Computed values

At the LDA level, AlO (P41212) shows a volume of 15.0 Å³/atom. At the r²SCAN level, CsSrBi (P4/nmm) (pressurized to 3 GPa) shows a volume of 43.6 Å³/atom. According to r²SCAN, ScB4N5 (Imm2) has a volume of 7.2 Å³/atom. According to PBEsol, TiRuAl (Amm2) (-1.5% uniaxial deformation along [001]) has a volume of 15.1 Å³/atom. At the PBEsol level, Hf4ZrN4 (I4/m) (biaxial ε_∥ = -1%, (001) plane) shows a volume of 12.6 Å³/atom. According to r²SCAN, Nb5Ni2 (I4/mmm) (pressurized to 4 GPa) has a volume of 15.6 Å³/atom. At the r²SCAN level, Pd5CuCd4 (P4/mmm) (+4.5% uniaxial deformation along [110]) shows a volume of 16.5 Å³/atom. According to PET-MAD-S 1.6 (machine-learned potential), PbHfSe3 (Amm2) has a volume of 29.0 Å³/atom. According to HSE06, RhCo6Pt (P-6m2) has a volume of 13.0 Å³/atom. At the PBEsol level, Ga2S2Te (I4_1md) (+0.5% uniaxial deformation along [100]) shows a volume of 25.2 Å³/atom. At the HSE06 level, Pb2SrCaSe4 (P2/m) shows a volume of 29.2 Å³/atom. According to r²SCAN, AgRbSn2O3 (R-3m) has a volume of 20.4 Å³/atom. At the BEEF-vdW level, Ca3ZnO (Pm-3m) (biaxial ε_∥ = +1%, (110) plane) shows a volume of 23.5 Å³/atom. According to PBEsol, YCoIn5 (P4/mmm) (+2.4% uniaxial deformation along [001]) has a volume of 21.6 Å³/atom. According to SevenNet-0 (machine-learned potential), Ba3SnTe4 (Pmm2) has a volume of 42.1 Å³/atom. According to HSE06, Cd4HgSeTe4 (I4mm) has a volume of 27.3 Å³/atom. At the PET-OMat-S (machine-learned potential) level, Ta3VCrN5 (R3m) shows a volume of 10.0 Å³/atom. According to PBEsol, Y2SbTe (R-3m) has a volume of 28.5 Å³/atom. At the HSE06 level, TaRuCoAl (Pmmm) shows a volume of 14.1 Å³/atom. At the OFR2 level, NaMg4PAs2 (P4/mmm) shows a volume of 22.8 Å³/atom. According to PET-OMAD-S+D3(BJ) (machine-learned potential), Be3ZnTe3S (Ima2) has a volume of 20.6 Å³/atom. At the vdW-DF3-opt1 level, Ru2GeSi (P21) shows a volume of 13.7 Å³/atom. According to r²SCAN, Zn4Si3GeO12 (P-1) (at 2.5 GPa) has a volume of 8.5 Å³/atom. According to SevenNet-l3i5 (machine-learned potential), LaAuCuGa2 (P4/nmm) (biaxial ε_∥ = +0.5%, (001) plane) has a volume of 20.0 Å³/atom.